LAK on r2SCAN geometries predicts that an O atom (bonded to 3 Ga; 3.05 Å from the defect) at an O vacancy holding one H (charge -1; as H on metal; the missing O was bonded to 1 In and 2 Ga; nearest metals Ga at 1.7 Å, In at 1.8 Å, Ga at 2.2 Å, Ga at 3.2 Å and Ga at 3.3 Å) in amorphous indium gallium oxide with an atomic In:Ga ratio of 1:5 (remark: such values missed their lab check; a learned potential made the glass; metals trap two of the electrons, and in HSE06 such forms are almost never as stable as charge +1) has a ¹⁷O C_Q of 6.25 MHz. DFT-r2SCAN gives an O atom (bonded to 2 In and 1 Zn; to 2 In and 2 Zn without the defect; 3.11 Å from the defect) at an O vacancy (charge +2; the missing O was bonded to 3 In; nearest metals In at 2.3 Å, In at 2.3 Å, In at 2.4 Å, Zn at 3.1 Å and In at 3.6 Å) in amorphous indium zinc oxide with an atomic In:Zn ratio of 2:1 (remark: not checked against measurements; a learned potential made the glass; without the cell's charged background, about 0.2 eV higher per unit of positive charge; with the core hole its sign may differ) an O 1s XPS binding energy shift (initial-state approximation) referenced to the mean of all O sites in the defect-free film of -0.23 eV and an initial-state O 1s core-level binding energy shift relative to the same atom in the defect-free structure of -0.42 eV. DFT-PBEsol predicts that the band of the antisymmetric Si-O stretch of O bonded to two Si and Y (one mode per cell) at the reacting site before the step Y-O-H* + HfCl4 → Y-O-HfCl3* + HCl (earlier: YCp3 binds at O-H and loses Cp as CpH, then H2O replaces the grafted group's Cp with OH, releasing CpH (twice)) on low-cristobalite SiO2(101) (single-silanol coverage: 4.9 nm⁻²) (slab model with a cell area of 1.6 nm²) (remark: one OH had gained or lost an atom beforehand, which the equation doesn't show) has an average interatomic distance in the bonds that stretch of 1.647 Å. DFT-r2SCAN predicts that Cd on Ga's site next to interstitial F in wurtzite GaN (P63mc) (in its lowest form at each charge) (remark: not checked against measurements) has a relaxation volume at charge -1, Fermi level at the top of the valence band of 16.1 Å³, a relaxation volume in charge state -1 with the Fermi level at the conduction band minimum of 10.4 Å³, a sensitivity of the defect formation energy to biaxial tensile strain in the (001) plane, charge state -1, electron chemical potential at the VBM of -272 meV/%, a lowest slope of formation energy vs. tensile strain among defect orientations, uniaxial stress along [100], charge -1, Fermi level at the valence band maximum of -106 meV/% and a max. dE_f/dε over orientations (uniaxial stress ∥ [100], tensile ε > 0, q = -1, E_F = E_VBM) of -83 meV/%.